Computed values

A-type La2O3, Y on the La site next to a vacant O site (YLa–VO), charge -2, on the O site with 6 La at 2.73 Å, atom: O with 1 Y at 2.35 Å and 3 La at 2.36 to 2.50 Å, 2.3 Å from the defect; HSE06 ΔSCF on r²SCAN geometries (remark: such values missed their lab check); O 1s core-level shift relative to the same site in the perfect crystal -0.40 eV; O 1s core-level shift with respect to the site-averaged pristine bulk value -0.26 eV
amorphous In-Ga-Zn oxide (In:Ga:Zn = 1:4:1), O atom (neighbours Ga at 1.84 Å (which has 4 O), Ga at 1.95 Å (5 O), Ga at 2.06 Å (5 O); 3.13 Å from the defect) at an O vacancy (charge 0; the missing O was bonded to 1 In, 1 Ga and 1 Zn; nearest metals Ga at 1.5 Å, In at 1.6 Å, Zn at 2.2 Å, Ga at 3.3 Å and Ga at 3.6 Å); HSE06 ΔSCF on r²SCAN geometries (remark: not checked against measurements; a learned potential made the glass); E_B(O 1s) − ⟨E_B(O 1s, defect-free film)⟩ 0.21 eV